First-principles data

Calculations on GaAlN2 (space group P3m1) with LDA yield an energy relative to the Pmn21 structure of 3.14 meV/atom.